Formula; Symmetry; Theory; Result
layered double perovskite Cs4CdSb2Cl12; -; r2SCAN+rVV10; "mean phonon frequency ⟨ω⟩ for Cs atoms 46 cm-1; mean phonon frequency ⟨ω⟩ for Cd atoms 112 cm-1; mean phonon frequency ⟨ω⟩ for Sb atoms 125 cm-1; mean phonon frequency ⟨ω⟩ for Cl atoms 131 cm-1"
Dy2 O4 Sr1; Pnma; r2SCAN meta-GGA; "mean phonon frequency ⟨ω⟩ for Sr atoms 140 cm-1; mean phonon frequency ⟨ω⟩ for Dy atoms 144 cm-1; mean phonon frequency ⟨ω⟩ for O atoms 377 cm-1"
Ba1 O1 Se1 Zn1; Cmcm; r2SCAN meta-GGA; "mean phonon frequency ⟨ω⟩ for Ba atoms 90 cm-1; mean phonon frequency ⟨ω⟩ for Zn atoms 173 cm-1; mean phonon frequency ⟨ω⟩ for O atoms 306 cm-1; mean phonon frequency ⟨ω⟩ for Se atoms 140 cm-1"
Ag1 Al2 Cu1 Se4; I-42m; r2SCAN meta-GGA; "mean phonon frequency ⟨ω⟩ for Ag atoms 80 cm-1; mean phonon frequency ⟨ω⟩ for Cu atoms 113 cm-1; mean phonon frequency ⟨ω⟩ for Al atoms 298 cm-1; mean phonon frequency ⟨ω⟩ for Se atoms 156 cm-1"
Bi1 Ga1 Ni2 Ti2; I-42d; r2SCAN meta-GGA; "mean phonon frequency ⟨ω⟩ for Ti atoms 224 cm-1; mean phonon frequency ⟨ω⟩ for Ni atoms 209 cm-1; mean phonon frequency ⟨ω⟩ for Ga atoms 172 cm-1; mean phonon frequency ⟨ω⟩ for Bi atoms 116 cm-1"
ordered Cd0.6Zn0.4Te0.2Se0.8; Imm2; r2SCAN+rVV10; "mean phonon frequency ⟨ω⟩ for Cd atoms 101 cm-1; mean phonon frequency ⟨ω⟩ for Zn atoms 138 cm-1; mean phonon frequency ⟨ω⟩ for Te atoms 112 cm-1; mean phonon frequency ⟨ω⟩ for Se atoms 152 cm-1"
Ba3LaRhO6; R-3c; r2SCAN meta-GGA; "mean phonon frequency ⟨ω⟩ for Ba atoms 106 cm-1; mean phonon frequency ⟨ω⟩ for La atoms 147 cm-1; mean phonon frequency ⟨ω⟩ for Rh atoms 224 cm-1; mean phonon frequency ⟨ω⟩ for O atoms 343 cm-1"
titanite-type CaSi2O5; -; r2SCAN meta-GGA; "mean phonon frequency ⟨ω⟩ for Ca atoms 245 cm-1; mean phonon frequency ⟨ω⟩ for Si atoms 541 cm-1; mean phonon frequency ⟨ω⟩ for O atoms 540 cm-1"
ordered Mg0.5Cd0.5SiP2; I-4; r2SCAN meta-GGA; "mean phonon frequency ⟨ω⟩ for Mg atoms 248 cm-1; mean phonon frequency ⟨ω⟩ for Cd atoms 100 cm-1; mean phonon frequency ⟨ω⟩ for Si atoms 351 cm-1; mean phonon frequency ⟨ω⟩ for P atoms 299 cm-1"
Co1 Cr1 La2 O6; R-3; r2SCAN+U; "mean phonon frequency ⟨ω⟩ for La atoms 133 cm-1; mean phonon frequency ⟨ω⟩ for Co atoms 322 cm-1; mean phonon frequency ⟨ω⟩ for Cr atoms 322 cm-1; mean phonon frequency ⟨ω⟩ for O atoms 408 cm-1"
Ba1 Be2 N2; I4/mcm; r2SCAN meta-GGA; "mean phonon frequency ⟨ω⟩ for Ba atoms 101 cm-1; mean phonon frequency ⟨ω⟩ for Be atoms 669 cm-1; mean phonon frequency ⟨ω⟩ for N atoms 491 cm-1"
rock-salt LuBi; Fm-3m; r2SCAN+rVV10; "mean phonon frequency ⟨ω⟩ for Lu atoms 89 cm-1; mean phonon frequency ⟨ω⟩ for Bi atoms 90 cm-1"
Sr3RuO6; R-3; r2SCAN meta-GGA; "mean phonon frequency ⟨ω⟩ for Sr atoms 142 cm-1; mean phonon frequency ⟨ω⟩ for Ru atoms 262 cm-1; mean phonon frequency ⟨ω⟩ for O atoms 375 cm-1"
Ba3 Cl3 F6 In1; P63/m; r2SCAN meta-GGA; "mean phonon frequency ⟨ω⟩ for Ba atoms 97 cm-1; mean phonon frequency ⟨ω⟩ for In atoms 176 cm-1; mean phonon frequency ⟨ω⟩ for Cl atoms 143 cm-1; mean phonon frequency ⟨ω⟩ for F atoms 262 cm-1"
chalcopyrite BeGeN2; -; r2SCAN meta-GGA; "mean phonon frequency ⟨ω⟩ for Be atoms 617 cm-1; mean phonon frequency ⟨ω⟩ for Ge atoms 293 cm-1; mean phonon frequency ⟨ω⟩ for N atoms 636 cm-1"
Au1 La1 Mg1 P2; P3m1; r2SCAN meta-GGA; "mean phonon frequency ⟨ω⟩ for La atoms 113 cm-1; mean phonon frequency ⟨ω⟩ for Mg atoms 231 cm-1; mean phonon frequency ⟨ω⟩ for Au atoms 54 cm-1; mean phonon frequency ⟨ω⟩ for P atoms 246 cm-1"